{"compound": "4H-silicon carbide", "space_group": "P6_3mc, no. 186", "system": "complex formed by a sulfur substitutional on carbon and a titanium substitutional on silicon, 4H phase, defect charge +1, point group Cs but approximately C3v", "method": "RPBE at r2SCAN's lattice", "mean S–Si distance (defect S to 3 Si neighbours) [Å]": 2.180}